DFT results

AlB2-type yttrium diboride by CHGNet 0.3.0 (machine-learned potential) => frequency of the lowest Γ-point optical mode (negative values denote imaginary frequencies) 228.9 cm⁻¹
hexagonal Lu2GaScO6 (space group P-6m2) by MACE-MPA-0+D3(BJ) (machine-learned potential) => frequency of the lowest Γ-point optical mode (negative values denote imaginary frequencies) 68.97 cm⁻¹
tetragonal BNbO4 (space group I41/amd) by PBEsol => frequency of the lowest Γ-point optical mode (negative values denote imaginary frequencies) 142.8 cm⁻¹, mean electronic dielectric constant ε∞ 5.922, n_avg (long-wavelength limit, mean over directions) 2.433, birefringence (ne − no) -0.029
FeSi-type ruthenium monosilicide (space group P213) by PBE => frequency of the lowest Γ-point optical mode (negative values denote imaginary frequencies) 157.3 cm⁻¹
rhombohedral ordered AlP0.25As0.75 (space group R3m) by LDA => frequency of the lowest Γ-point optical mode (negative values denote imaginary frequencies) 60.04 cm⁻¹
theta-aluminium oxide, +1% uniaxial strain parallel to [010] by PET-OMAD-S (machine-learned potential) => frequency of the lowest Γ-point optical mode (negative values denote imaginary frequencies) 189.8 cm⁻¹
orthorhombic ZrTi2NiSi4 (space group Pmm2) by PET-OMat-S (machine-learned potential) => frequency of the lowest Γ-point optical mode (negative values denote imaginary frequencies) 28.74 cm⁻¹
hexagonal SiGe2C (space group P-6m2) by PET-OMAD-S (machine-learned potential) => frequency of the lowest Γ-point optical mode (negative values denote imaginary frequencies) -42.52 cm⁻¹
cubic IrSb3 (iridium triantimonide) (space group Im-3), -0.8% uniaxial strain parallel to [111] by SevenNet-0 (machine-learned potential) => frequency of the lowest Γ-point optical mode (negative values denote imaginary frequencies) 51.08 cm⁻¹
trigonal ordered Zr0.5Ti0.5S2 (space group P-3m1), +1% biaxial strain parallel to (0001) by PBE+D3(BJ) => frequency of the lowest Γ-point optical mode (negative values denote imaginary frequencies) 38.05 cm⁻¹
Cd3Zn3C2S2 (space group Cmm2) by PET-MAD-S 1.6 (machine-learned potential) => frequency of the lowest Γ-point optical mode (negative values denote imaginary frequencies) 21.44 cm⁻¹
rhombohedral ordered Mg0.5Zn0.5Se (space group R-3m) by LDA (remark: doubtful) => frequency of the lowest Γ-point optical mode (negative values denote imaginary frequencies) 41.63 cm⁻¹
trigonal MgCdZnSe3 (space group P3m1) by PET-OMAD-S (machine-learned potential) => frequency of the lowest Γ-point optical mode (negative values denote imaginary frequencies) 37.29 cm⁻¹
NaYZr2O6 (space group Amm2) by MACE-MPA-0 (machine-learned potential) => frequency of the lowest Γ-point optical mode (negative values denote imaginary frequencies) -78.15 cm⁻¹
trigonal tellurium (space group P3221), +0.8% uniaxial strain parallel to [1-100] by revPBE (remark: doubtful: the differences between the cells may be largely numerical noise or rounding) => frequency of the lowest Γ-point optical mode (negative values denote imaginary frequencies) 69.33 cm⁻¹
tetragonal LaNi2Ge2 (space group I4/mmm), +1% uniaxial deformation along [001], cell otherwise fixed by PET-OMat-S (machine-learned potential) => frequency of the lowest Γ-point optical mode (negative values denote imaginary frequencies) 55.61 cm⁻¹
cubic Ta3SiC4 (space group P-43m) by PBEsol => frequency of the lowest Γ-point optical mode (negative values denote imaginary frequencies) 119.6 cm⁻¹
monoclinic Pt2NiZn (space group C2/m) by LDA => frequency of the lowest Γ-point optical mode (negative values denote imaginary frequencies) 112.8 cm⁻¹
cubic strontium titanium oxide (space group Pm-3m), +2% uniaxial deformation along [110], cell otherwise fixed by PBEsol => frequency of the lowest Γ-point optical mode (negative values denote imaginary frequencies) -149.6 cm⁻¹
rhombohedral GaBAsSb (space group R3m) by PET-OMAD-S (machine-learned potential) => frequency of the lowest Γ-point optical mode (negative values denote imaginary frequencies) 23.91 cm⁻¹
Au2InSn (space group P4/mmm) by PET-OMat-S (machine-learned potential) (remark: doubtful: it relaxed to a cell whose proportions differ from the given one's by over 8%) => frequency of the lowest Γ-point optical mode (negative values denote imaginary frequencies) 10.86 cm⁻¹
trigonal WMoSe3Te (space group P3m1) by rev-vdW-DF2 => frequency of the lowest Γ-point optical mode (negative values denote imaginary frequencies) 24.94 cm⁻¹
1T-TaSe2 (space group P-3m1), -2.25% biaxial strain in the (0001) plane by PBE+D3(BJ) => frequency of the lowest Γ-point optical mode (negative values denote imaginary frequencies) 157.7 cm⁻¹
K6NbAsSe8 (space group R3) by PET-MAD-S 1.6 (machine-learned potential) => frequency of the lowest Γ-point optical mode (negative values denote imaginary frequencies) 20.41 cm⁻¹